Task: estimate the HSE06 on r2SCAN geometries result for an O atom (bonded to 1 In, 1 Ga and 1 Zn; 3.20 Å from the defect) at interstitial H (charge -1; as H on metal; nearest metals In at 1.7 Å, Zn at 2.5 Å, Ga at 2.7 Å, Ga at 2.7 Å and Ga at 3.6 Å) in InGaZnO<sub>4</sub> quenched into the amorphous state at 3 K ps⁻¹ (remark: such values missed their lab check; a learned potential made the glass; usually not the lowest form at this charge; includes a lasting rearrangement of the glass).
Answer: quadrupole coupling C_Q of ¹⁷O 3.39 MHz